Formula  Space group  System  Theory  Remark  Result
monoclinic ZrO2  -  substitutional Ni on the Zr site, charge -2, spin 1, about C1 symmetry, nucleus: O with 3 Zr at 2.10 to 2.22 Å and 1 Ni at 2.27 Å, 2.27 Å from the atom with the most spin  hybrid DFT (HSE06)  -  isotropic ¹⁷O hyperfine coupling a -10.7 MHz; axial ¹⁷O hyperfine coupling b (A∥ = a + 2b) -2.95 MHz; quadrupole coupling eQVzz/h of ¹⁷O -0.49 MHz; field-gradient asymmetry η 0.79; net spin on the atom (in its Voronoi cell) 0.026 electrons; net s spin on the atom (in its PAW sphere) 0.003 electrons
m-HfO2  -  substitutional Si on the Hf site next to substitutional Si on the Hf site, charge -1, spin 1/2, about C1 symmetry, nucleus: O with 3 Hf at 2.09 to 2.15 Å, 2.75 Å from the atom with the most spin  r2SCAN on HSE06 geometries  this charge is never the stable one; in a test radical the isotropic part was over 25% off the all-electron value  isotropic ¹⁷O hyperfine coupling a -61.3 MHz; axial ¹⁷O hyperfine coupling b (A∥ = a + 2b) -6.87 MHz
α-Al2O3  R-3c, rhombohedral  Ni interstitial, charge +2, spin 1, about S6 symmetry, nucleus: O with 4 Al at 1.90 to 2.08 Å and 1 Ni at 1.97 Å, 1.97 Å from the atom with the most spin, mean of 6 alike  DD-PBE0 on HSE06 geometries  -  isotropic ¹⁷O hyperfine coupling a -20.8 MHz; axial ¹⁷O hyperfine coupling b (A∥ = a + 2b) -6.38 MHz; quadrupole coupling eQVzz/h of ¹⁷O 2.11 MHz; net spin on the atom (in its Voronoi cell) 0.055 electrons
β-Ga2O3  C2/m  Pt on Ga's site, charge 0, spin 1/2, on the Ga site with 6 O at a mean 2.00 Å, about C1 symmetry, nucleus: O with 3 Ga at 1.84 to 2.01 Å and 1 Pt at 2.29 Å, 2.29 Å from the atom with the most spin  r2SCAN on HSE06 geometries  in a test radical the isotropic part was over 25% off the all-electron value  isotropic ¹⁷O hyperfine coupling a -105 MHz; axial ¹⁷O hyperfine coupling b (A∥ = a + 2b) -22.0 MHz